Calculated properties

Calculations on ZrNiGe half-Heusler with DFT (PBE) yield an elastic stiffness c44 of 79.68 GPa, a Poisson's ratio from the Hill-averaged bulk and shear moduli of 0.259, a longitudinal acoustic velocity (polycrystalline average) of 5.804 km/s, a transverse sound velocity v$_t$ of the polycrystalline aggregate of 3.309 km/s and a θ$_D$ from the mean sound velocity of 425.4 K.
Calculations on cubic AgMo$_3$ (space group Pm$\bar{3}$m, no. 221) with DFT-LDA yield an elastic stiffness c44 of 170.3 GPa, a Poisson's ratio from the Hill-averaged bulk and shear moduli of 0.322, a longitudinal acoustic velocity (polycrystalline average) of 6.012 km/s, a transverse sound velocity v$_t$ of the polycrystalline aggregate of 3.081 km/s and a θ$_D$ from the mean sound velocity of 416.5 K.